DFT results

At the r²SCAN level, CsCl-type LaHg (Pm-3m) shows a Re εr at 633 nm wavelength of -7.4 and an imaginary part of the relative permittivity at 633 nm of 22.
According to r²SCAN, YScHf₂As₄ (P2/m) has a Re εr at 633 nm wavelength of 6.2 and an imaginary part of the relative permittivity at 633 nm of 8.3.
At the r²SCAN level, VPt₂Ag (P4/mmm) shows a Re εr at 633 nm wavelength of -2.9 and an imaginary part of the relative permittivity at 633 nm of 30.
According to r²SCAN, PaPt₃ (P6₃/mmc) has a Re εr at 633 nm wavelength of 6.9 and an imaginary part of the relative permittivity at 633 nm of 21.
At the r²SCAN level, ZrAuGaAl (Pmmm) shows a Re εr at 633 nm wavelength of 3.6 and an imaginary part of the relative permittivity at 633 nm of 20.
At the r²SCAN level, Sr₂Ag₂Sn (C2/c) shows a Re εr at 633 nm wavelength of -4.3 and an imaginary part of the relative permittivity at 633 nm of 18.
At the r²SCAN level, C15 TbMn₂ (Fd-3m) shows a Re εr at 633 nm wavelength of -2.8 and an imaginary part of the relative permittivity at 633 nm of 16.
According to r²SCAN, BaPtSn (C2/m) has a Re εr at 633 nm wavelength of 0.29 and an imaginary part of the relative permittivity at 633 nm of 11.